| Formula | Symmetry | Theory | net magnetization [μ_B/atom] |
|---|---|---|---|
| ZnCo2MnO4 | R-3m | r2SCAN+U+rVV10 | 0.00 |